DFT results

Li$_5$Zn in P-62m, No. 189 by WC (remark: doubtful: it includes the strain energy of another functional's geometry) → enthalpy of mixing ΔH$_{mix}$ with respect to pure P63/mmc lithium and P63/mmc zinc -53.52 meV per atom